Computed values

When a SnCu3(0001) slab [P63/mmc, hexagonal] (d_slab = 6.5 Å) is calculated with MACE-MPA-0 (machine-learned potential), the surface energy per unit area is 0.82 J/m2.

We ran HSE06@PBE on a (110) film of SnPbS2 (about 12 Å thick ({100} on the underlying cubic axes), with Mg for the outermost Pb) and found that its ionisation energy is 4.46 eV.

When a (100) film of GaAlO3 (about 12 Å thick (on the ordered crystal's own axes)) is calculated with DFT (PBE), the theoretical minimum vertical band gap is 2.957 eV.

We ran DFT (PBEsol) on C40 NbSi2 [P6222] and found that its density of states within about 0.4 eV of the Fermi energy is 0.331 states/eV per atom.

When a PdCo2Mn(110) slab [P4mm, tetragonal] (d_slab = 5.8 Å) is calculated with DFT (PBE), the density of states within about 0.2 eV of the Fermi energy is 0.992 states/eV per atom, the spin polarisation of the electronic states near the Fermi level is -68.36 % and the maximum local spin moment is 3.961 μ_B.

When a neutral Be vacancy in beta-BeO (periodic cell with 32 atoms) is calculated with DFT (PBEsol), the net magnetic moment of the simulation cell (spin only) is 2 μ_B and the maximum local spin moment is 0.296 μ_B.

We ran r2SCAN meta-GGA on Ge substituting for Bi in Ca3TiCBi2 [P-6m2] (1 in 8) and found that its substitution energy is 0.48 eV.

We ran DFT-LDA on an alpha-cristobalite SiO2(001) slab [P41212, tetragonal] (d_slab = 5.2 Å) and found that its electron affinity is 4.72 eV. Measurements on SiO2 (amorphous) find an electron affinity of 0.9 eV (298 K).

When AlAgSb4O12 [P2/m, monoclinic] is calculated with SevenNet-l3i5 (machine-learned potential), the formation energy from the elements is -1.37 eV atom⁻¹.

We ran GFN1-xTB (tight binding) on Ge3Si5 [Amm2] and found that its atomic volume is 22.8 Å³/atom.

We ran DFT (PBE) on a slab model of the (111) surface of FeNi3 (~10 Å thick, outermost Ni replaced by Pt) (remark: doubtful) and found that its density of states within about 0.2 eV of the Fermi energy is 0.813 states/eV per atom and its spin polarisation of the electronic states near the Fermi level is -51.35 %.

When Bi2Se2S [P2/m, monoclinic] is calculated with r2SCAN+D4 (remark: doubtful: it includes the strain energy of another functional's geometry), the formation energy from the elements is -0.43 eV atom⁻¹.

When an ordered Sn0.5Si0.5O2(100) slab [P-421m, tetragonal] (d_slab = 6.7 Å) is calculated with HSE06@PBE, the electron affinity is 5.25 eV.

We ran GLLB-SC on a Ge(001) slab [P43212, tetragonal] (film thickness: 9.0 Å, termination: H) and found that its theoretical minimum vertical band gap is 2.003 eV.

We ran optB88-vdW on a Pb atom occupying an Al lattice site (site 3 of 3) in ordered AlP0.2As0.8 [I-4m2, tetragonal] (sublattice concentration 1/25) (remark: doubtful: the moment doesn't fit the electron count, so bands are partly filled on this k-mesh) and found that its net magnetic moment of the simulation cell (spin only) is 0.758 μ_B and its maximum local spin moment is 0.097 μ_B.

We ran DFT (PBE) on PbSnK8I12 [P2/m, monoclinic] and found that its electron effective mass is 0.80 m_0.